Computed values

Calculations on an O atom (bonded to 2 In, 1 Ga and 1 Zn; 3.46 Å from the defect) at interstitial H (charge -1; as H on metal; nearest metals Zn at 1.6 Å, Zn at 1.7 Å, In at 3.2 Å, In at 3.2 Å and Ga at 3.3 Å) in amorphous InGaZnO4 with r2SCAN meta-GGA (remark: not checked against measurements; a learned potential made the glass; usually not the lowest form at this charge; without the cell's charged background, about 0.2 eV higher per unit of positive charge; with the core hole its sign may differ) yield an initial-state oxygen 1s core-electron binding energy minus its mean value in the film without defects of -0.15 eV and an initial-state chemical shift of the O 1s XPS binding energy from the same atom's defect-free value of 0.18 eV.